Simulation summary

V_O–F complex near the a-HfO$_{2}$/a-InGa$_{3}$Zn$_{2}$O$_{8}$ interface, depth in a-InGa$_{3}$Zn$_{2}$O$_{8}$ = 1.4 Å, relative to interface 1; HISS (remark: one site in one model; shallow levels aren't counted; includes a wider rearrangement of the stack); stable charge state across the a-InGa$_{3}$Zn$_{2}$O$_{8}$ band gap 1 e